One Xe atom in Si40O40N18C10H14 model of amorphous SiOCN with 11 at.% hydrogen was studied in transition-state theory on r2SCAN+rVV10 (remark: not checked against measurements; the glass is a bond-switching model; uncertain by an order of magnitude or more; a real film may be far more permeable), where its log10 of the permeability in mol/(m s Pa) (dilute gas, 200 °C, median over 5 cells) equals -40.3 and its log10 of the permeability in mol/(m s Pa) (dilute gas, 400 °C, median over 5 cells) equals -32.7.
Within transition-state theory on rev-vdW-DF2 on r2SCAN+rVV10 geometries, one CO2 molecule in amorphous organosilicate dielectric (SiCOH) averaging 0.67 methyl groups per silicon atom (simulated as Si27C18O45H54) (remark: not checked against measurements; the glass is a bond-switching model; uncertain by an order of magnitude or more; a real film may be far more permeable; in some cells one of the path's saddles is unconfirmed, so the barrier may be too low, or a lower path may be missing, or what the saddle joins is unconfirmed, or the top is approximate, as no saddle converged) is found to have a log10 of the permeability in mol/(m s Pa) (dilute gas, 25 °C, median over 5 cells) of -17.8, a log10 of the permeability in mol/(m s Pa) (dilute gas, 200 °C, median over 5 cells) of -16.8 and a log10 of the permeability in mol/(m s Pa) (dilute gas, 400 °C, median over 5 cells) of -16.2.
One He atom in BPSG (Si28B6P4O75 model, Si:B:P = 14:3:2) was studied in transition-state theory on rev-vdW-DF2 on r2SCAN+rVV10 geometries (remark: not checked against measurements; the glass is a bond-switching model; uncertain by an order of magnitude or more; a real film may be far more permeable), where its log10 of the permeability in mol/(m s Pa) (dilute gas, 25 °C, median over 5 cells) equals -16.6, its log10 of the permeability in mol/(m s Pa) (dilute gas, 200 °C, median over 5 cells) equals -15.2, its log10 of the permeability in mol/(m s Pa) (dilute gas, 400 °C, median over 5 cells) equals -14.5 and its log10 of the permeability in mol/(m s Pa) (dilute gas, 900 °C, median over 5 cells) equals -13.8.
Within transition-state theory on r2SCAN+rVV10, one H2 molecule in low-k organosilicate glass (SiCOH) with a 1:3 CH3:Si ratio (Si30C10O55H30 supercell) (at one cell's bottleneck, in a ring of 13 Si and 13 O atoms, centred 1.55 Å from the nearest atom of the undisturbed glass, closest contact H to H 2.10 Å) (remark: not checked against measurements; the glass is a bond-switching model; uncertain by an order of magnitude or more; a real film may be far more permeable) is found to have a log10 of the permeability in mol/(m s Pa) (that cell's, dilute gas, 25 °C) of -17.6, a log10 of the permeability in mol/(m s Pa) (that cell's, dilute gas, 200 °C) of -15.8 and a log10 of the permeability in mol/(m s Pa) (that cell's, dilute gas, 400 °C) of -14.8.
Within transition-state theory on r2SCAN+rVV10, one H2 molecule in Si4O5N2 (amorphous) (remark: not checked against measurements; a learned potential made the glass; uncertain by an order of magnitude or more; a real film may be far more permeable; in some cells the top is approximate, as no saddle converged) is found to have a log10 of the permeability in mol/(m s Pa) (dilute gas, 25 °C, median over 5 cells) of -24.5, a log10 of the permeability in mol/(m s Pa) (dilute gas, 200 °C, median over 5 cells) of -20.2, a log10 of the permeability in mol/(m s Pa) (dilute gas, 400 °C, median over 5 cells) of -18.0 and a log10 of the permeability in mol/(m s Pa) (dilute gas, 900 °C, median over 5 cells) of -15.7.
One NH3 molecule in hydrogenated silicon nitride glass (SiN:H, H atomic fraction 20%) represented by Si44N62H26 was studied in transition-state theory on r2SCAN+rVV10 (remark: not checked against measurements; the glass is a bond-switching model; may hold only below about 10^0 Pa; for the intact gas, which may also react with the glass; uncertain by an order of magnitude or more; a real film may be far more permeable; in some cells a lower path may be missing), where its log10 of the permeability in mol/(m s Pa) (dilute gas, 25 °C, median over 5 cells) equals -47.4.
Within transition-state theory on r2SCAN+rVV10, one H2O molecule in amorphous Si-O-C network in which 9% of the atoms are C and none are H (model stoichiometry Si42C10O64) (at one cell's bottleneck, in a ring of 7 Si, 2 C and 5 O atoms, centred 1.54 Å from the nearest atom of the undisturbed glass, closest contact H to O 1.69 Å) (remark: not checked against measurements; the glass is a bond-switching model; may hold only below about 10^1 Pa; for the intact gas, which may also react with the glass; uncertain by an order of magnitude or more; a real film may be far more permeable) is found to have a log10 of the permeability in mol/(m s Pa) (that cell's, dilute gas, 25 °C) of -30.1.
Within transition-state theory on r2SCAN+rVV10, one Kr atom in amorphous SiO2 of low density (at one cell's bottleneck, in a ring of 10 Si and 10 O atoms, centred 2.87 Å from the nearest atom of the undisturbed glass, closest contact Kr to O 3.01 Å) (remark: not checked against measurements; the glass is a bond-switching model; may hold only below about 10^5 Pa; uncertain by an order of magnitude or more; a real film may be far more permeable) is found to have a log10 of the permeability in mol/(m s Pa) (that cell's, dilute gas, 25 °C) of -14.5.